formula, symmetry, case, theory, remark, result
In-Ga-O in the amorphous phase (In:Ga at. ratio 1:2), -, "O atom (neighbours Ga at 1.88 Å (which has 4 O), Ga at 1.99 Å (4 O), In at 2.21 Å (4 O); 5.85 Å from the defect) at an O vacancy holding one H (charge 0; as H on metal; the missing O was bonded to 4 In; nearest metals In at 2.0 Å, In at 2.3 Å, In at 2.4 Å, Ga at 3.4 Å and Ga at 3.6 Å)", LAK on r²SCAN geometries, a learned potential made the glass; it may ionize in a larger cell; this form is never the stable one in HSE06, spin-up minus spin-down s-electron count in the atomic PAW sphere 0.010 electrons; l = 1 projected spin population in the atom's PAW augmentation sphere 0.021 electrons
BF adsorbed on Ir(100), -, -, r²SCAN+rVV10//rev-vdW-DF2, the same calculation in rev-vdW-DF2 missed its lab check, "E_form (ref. BH3(g), HF(g), H2(g)) -3.91 eV"
germanium at the coincidence-lattice interface of molybdenum (110) with the tantalum-terminated (0001) face of WC-type TaN, -, "site of lowest segregation energy, one solute atom per 1.05 nm², near-coincidence match of 15:14 surface cells, in-plane rotation 0.4°, misfit accommodated by straining TaN 1.4% and -0.7%", r²SCAN, "an idealized interface, with no sites tried inside the TaN", shortest Ge–Mo interatomic distance involving the solute 2.68 angstrom; shortest Ge–Ta interatomic distance involving the solute 2.74 angstrom; Bader charge of the Ge solute -0.67 e; Voronoi volume VV of solute Ge 16.3 Å3
"initially bare β-Si3N4(10-10), then modified (2 N replaced by 3 O: 0.8 per nm²)", -, "recoil ejection of Si from the surface, kick along the outward normal to the Si atom, which has 3 Si-N and 1 Si-O bonds to the surface and lies 2.20 Å below the highest atom, 1.32 nm² cell at 0 K", r²SCAN, not checked against measurements, vertical dissociation energy for removing a neutral silicon atom at fixed geometry 16.85 eV
α-quartz germania, "P3121, no. 152", "complex of N at the O position and Y at the Ge position, charge +1, spin 1/2, about C1 symmetry, nucleus: O with 1 N at 1.33 Å and 1 Ge at 1.84 Å, 1.33 Å from the atom with the most spin", HSE06, "a lower, rearranged state exists", local p-channel spin population (PAW-sphere projection) 0.219 electrons
gallium nitride, -, "complex of Be at the Ga position and Be at the Ga position, charge -1, spin 1/2, about Cs symmetry, nucleus: N with 4 Ga at 1.94 to 1.96 Å, 3.0 Å from the atom with the most spin, mean of 2 alike", r²SCAN on HSE06 geometries, -, ¹⁴N nuclear quadrupole coupling constant -0.12 MHz; Voronoi spin population of the atom 0.034 electrons
gaseous SiHF2I, -, name: difluoroiodosilane, binary-encounter-Bethe (BEB) theory on Hartree-Fock orbitals with an ωB97M-V threshold, this method missed its lab check, maximum total electron ionization cross section σ_max 9.22 Å²
gallium phosphide, "F-43m, no. 216", "In on Ga's site at the perfect screw dislocation, Burgers vector 1/2⟨110⟩, line along ⟨110⟩, core structure: glide set, reconstructed with a double period, one defect per 15.4 Å of line", r²SCAN, -, "In nearest-neighbour distance at the dislocation core (q = 0) 2.52 angstrom; Löwdin atomic charge of In at the dislocation core (defect charge state 0) 0.34 e; distance from the dislocation core center to the most stable site, q = 0 2.6 angstrom; excess Voronoi volume of its most stable site in the clean dislocation core, for charge state 0 6.1 %"
F-43m 3C-SiC with 1.56% Be occupancy of the Si site (7.6×10²⁰ cm⁻³), -, "neutral dopants in a periodic supercell, lattice constants fixed at the undoped r2SCAN values, 3m site symmetry, without SOC", r²SCAN, "not checked against measurements; another form is close in energy, and other methods may prefer it; one dopant per cell can't show mixed charge states", free holes per dopant 1
diamond cubic Si, Fd-3m, "Ge on Si's site next to interstitial Cl, net spin 0 μB at charge +1 and 1 μB at charge 0", r²SCAN, the pair isn't bound at some charges; depends on the cell's size; such values missed their lab check, 0 K emission peak width (FWHM) for capture of a VBM hole by the 0 charge state 0.06 eV
amorphous indium gallium zinc oxide with an atomic ratio of In:Ga:Zn = 3:2:1, -, "O atom (bonded to 1 In, 1 Ga and 2 Zn at 1.90 to 2.18 Å), defect-free, melt-quenched sample 7", r²SCAN with semicore states, such values missed their lab check; a learned potential made the glass, ¹⁷O quadrupolar coupling constant C_Q 1.58 MHz
an extra La atom in amorphous Ti35Al15N50, -, "relaxed from the largest voids, mean over sites", RPBE on r²SCAN geometries, "the same calculation in r2SCAN missed its lab check; a learned potential made the glass; an estimate, as the glass settled further at some sites; single hops understate the barrier to diffusion", saddle-point energy of the lowest-barrier hop relative to bulk La 1.87 eV
ordered Hf0.5Zr0.5O2, "Pc, no. 7", "complex of Si at the Hf position and Si at the Hf position, polar orthorhombic phase, alternating Hf and Zr (001) layers, charge state 0, C1 symmetry", HSE06 at r²SCAN's lattice, -, "average Si–O bond length over 3 neighbors, defect's Si with the shorter nearest-O distance, 96-site supercell, single k-point 1.723 angstrom; average Si–O bond length over 3 neighbors, defect's Si with the longer nearest-O distance, 96-site supercell, single k-point 1.732 angstrom"
beta-gallium(III) oxide, -, "Mo at the Ga position, charge +2, spin 1/2, on the Ga site with 6 O at a mean 2.00 Å, about Cs symmetry, nucleus: Ga with 6 O at 1.91 to 2.11 Å, 3.14 Å from the atom with the most spin, mean of 2 alike", DD-PBE0 on HSE06 geometries, -, ⁶⁹Ga quadrupole coupling constant 16.0 MHz; Voronoi spin population of the atom 0.011 electrons
borophosphosilicate glass with three B and two P to 14 Si (modelled as Si28B6P4O75), -, "reaction P=O + HCl → P(Cl)-OH of one molecule with one P=O bond, at one 1.46 Å bond picked as typical, with the attacked P bonded to 4 O, and the double bond's O to 1 P", r²SCAN+rVV10, this method missed its lab check on reaction energies; the glass is a bond-switching model; the molecule splits at another bond first, product-state energy with the free molecule plus empty glass as the zero of energy (negative = more stable) 0.80 eV
"amorphous Si40O70 (SiOₓ, x = 1.75)", -, "reaction Si-Si + NH3 → Si-NH2 + H-Si of one molecule with one Si-Si bond, Si–Si bond of 2.3 Å selected to give a low product energy, with 3 O and 1 Si around the attacked Si and 3 O plus 1 Si on the leaving Si, at angles of 110°, 110° and 111° to the bond", r²SCAN+rVV10, the glass is a bond-switching model; other bonds change too, transition-state ΔZPE with respect to the free molecule and the bare glass -0.01 eV